DFT results

At the r2SCAN meta-GGA level, orthorhombic CaAu (Cmcm) shows a heat of formation of -0.85 eV/atom.

According to r²SCAN, from the optical spectrum, hexagonal Li2IrSi3 (P6_3/mmc) has an intraband plasma frequency of 4.24 eV.

According to r2SCAN meta-GGA, rhombohedral LaCd2SbO6 (R-3) has a CBM effective mass of 0.38 m₀.

At the r²SCAN+rVV10 level, trigonal Tl2Bi2SnO6 (P-3) (remark: without LO-TO splitting) shows a highest-frequency Γ mode without LO–TO splitting of 606 cm^-1.

At the r²SCAN+rVV10 level, Pa2CS3 (Ibam) shows a mass density of 8.01 g/cm^3, an energy relative to the most stable decomposition products of 91 meV/atom and a cohesive energy per atom of 6.62 eV/atom.

At the r²SCAN+rVV10 level, rhombohedral PbUO4 (R-3m) shows an ε_s of 35.9.

According to HSE06 hybrid DFT, L-Mg2NF has a computed band gap of 3.61 eV.

At the r²SCAN+rVV10 level, TlSrBiCl6 (Imm2) shows a net magnetic moment μ of 0.00 Bohr magnetons per atom.

According to r2SCAN meta-GGA, NiRhIr (Imm2) has a heat of formation of 0.02 eV/atom.

At the PBEsol, Reuss's bound at 300 K level, hexagonal Hf5GaSn3 (P6_3/mcm) shows a Reuss-averaged bulk modulus at 300 K (PBEsol) of 121.8 GPa.

According to DFT (PBE), orthorhombic Y2MgZn2 (Cmmm) has a spin polarization of the current (negative for minority spin) of 0.0 %.

According to r²SCAN+rVV10, tetragonal LiRaBr3 (I4/mcm) has a mass density of 5.50 g/cm^3, an energy relative to the most stable decomposition products of 24 meV/atom and a cohesive energy per atom of 3.72 eV/atom.

At the r²SCAN+rVV10 level, hexagonal Ba2AcAu3Si3 (P-6m2) shows a heat of formation of -0.74 eV/atom.

According to r2SCAN meta-GGA, Na2BiCuCl6 (R3) has an average volume per atom of 26.1 A^3/atom.

According to a fit to the RPA's screening (on r²SCAN's bands), tetragonal InSn2Br5 (I4/mcm) has a range-separation parameter of the model dielectric function of 1.17 Å⁻¹.

At the r²SCAN+rVV10 level, tetragonal CrSCl (I4_1md) shows a largest atomic magnetic moment of 2.80 μB, a spontaneous magnetization of 0.59 T, a modulus of the electron spin polarization P(E_F) of 100 % and a magnetic energy difference ΔE = E_other − E_FM (lowest-energy other order) of 26 meV per magnetic atom.